First-principles data

amorphous In2O3 with an O vacancy, S4 (180-atom structural model) by DD-PBE0 + transition-state theory with r2SCAN prefactors (remark: a learned potential made the glass; not checked against measurements; the highest saddle's energy is only estimated) => activation energy of diffusion for the defect in the +2 charge state, 100–400 °C 1.12 eV, lg(D0 / cm² s⁻¹), charge state +2, Arrhenius fit over 100–400 °C -1.2
2H-WS2 (P63/mmc) with a substitutional Ta_W density of 3.7×10²⁰ cm⁻³ (2% of the W sublattice), bulk layered crystal, periodic array of neutral dopants, at the undoped r2SCAN+rVV10 lattice, site symmetry -6m2 by r2SCAN+rVV10 (remark: not checked against measurements) => mean nearest-neighbour distance of tantalum 2.443 Å, Ta off-center displacement 0.00 Å, mean bond distance between the atom to be replaced and its first neighbours in the perfect host crystal 2.409 Å
cubic PtAl (P213), free-standing 0.69 nm thick (110) film, 12-atomic-layer slab, Al-terminated on both sides, unrelaxed spacing of 0.65 Å to the subsurface Al/Pt layer, T = 300 K, transport along [001] by PBEsol on rescaled r2SCAN geometries (remark: not checked against measurements) => width-normalized ballistic conductance 5.21 G₀/nm, ballistic Landauer conductance per cross-sectional area G/A 0.587 ×10¹⁵ S/m², ballistic conductance per unit area relative to bulk 2.81, conductivity relative to bulk at the same constant relaxation time 2.03
zinc-blende Si0.5Ge0.5, hydrogen interstitial defect (H_i), ordered alloy, charge state +1, C_3v symmetry by DFT-r2SCAN => d(H–Si) at the defect (64-atom host supercell, 1 k-point) 1.557 Å, total magnetic moment (spin contribution) 0 Bohr magnetons